low-cristobalite SiO2(101) (single-silanol coverage: 4.9 nm⁻²), band of the O-H stretch of weakly hydrogen-bonded OH bonded to Si (the higher in wavenumber of 2 such; 3 modes per cell) at the reacting site before the step Al-O-H* + HfCl4 → Al-O-HfCl3* + HCl (earlier: AlMe3 monomer binds at O-H and loses Me as CH4, then H2O replaces the grafted group's Me with OH, releasing CH4 (twice)), cell area 1.6 nm²; GGA-PBEsol; mean bond distance of the stretching bonds: 0.978 Å